Simulation summary

Within HSE06 on r2SCAN geometries, an O atom (bonded to 1 In and 3 Zn at 2.00 to 2.10 Å) in amorphous indium gallium zinc oxide with an atomic ratio of In:Ga:Zn = 3:1:2 (defect-free, melt-quenched sample 3) (remark: such values missed their lab check; a learned potential made the glass) is found to have a ¹⁷O quadrupole coupling constant (C_Q) of -2.70 MHz.